Formula  System  Functional  Remark  Result
the gas-phase ligand exchange SiHCl3 + SiH2Cl2 → SiCl4 + SiH3Cl  -  ωB97M-V//ωB97X-D3(BJ)  not checked against measurements  298 K activation enthalpy for the singlet channel measured from the separated-reactant asymptote 186.5 kJ mol⁻¹
*Si2H6 → *SiH3SiH2 + *H on Mo(110) predosed with oxygen to 8.0 atoms nm⁻²  1.12 nm² cell  rev-vdW-DF2  this method missed its lab check on clean surfaces' barriers; the layer rearranges into a higher form than its reference, and a lower one may exist  E_TS relative to the gas-phase reactant -2.29 eV
cleavage of free GaH(AsH3)⁺ into Ga(AsH3) and H with the charge retained on the H fragment  -  ωB97M-V//ωB97X-D3(BJ)  not checked against measurements  dissociation energy at 0 K 8.86 eV
gas-phase dissociative ionization e⁻ + ZnEt(iPr) → Zn(iPr) + C2H5⁺ + 2 e⁻  -  r²SCAN-D4//ωB97X-D3(BJ)  not checked against measurements  thermodynamic threshold (T = 0 K) 10.76 eV
gaseous chd  name: 1,3-cyclohexadiene  CCSD(T)//ωB97X-D3(BJ)  -  ionization energy without geometry relaxation 8.50 eV; AIE 8.23 eV
the reaction RuCl4* + SiCl3* → RuCl3* + SiCl4* on Ru/Si-terminated CsCl-type RuSi(110)  -  RPBE//rev-vdW-DF2  this method puts whole depositions too far uphill  reaction energy for separately adsorbed reactants and products 0.32 eV
H_i in a-Ga-Zn-O (Ga:Zn = 2:1)  168-atom sample no. 8, Fermi level at the conduction band minimum, against ½H2  r2SCAN meta-GGA  a learned potential made the glass; not checked against measurements; includes a lasting rearrangement of the glass  most-stable-site formation energy (charge -1, OH plus two adjacent trapped electrons) 0.02 eV
amorphous multicomponent oxide with In, Ga and Zn cations in a mole ratio of 2:1:1  O atom (bonded to 1 In, 1 Ga and 1 Zn at 1.84 to 2.12 Å) (the lower in coupling of 2 such), defect-free, quenched sample 5  LAK on r²SCAN geometries  such values missed their lab check; a learned potential made the glass  C_Q (e²qQ/h) of ¹⁷O 4.56 MHz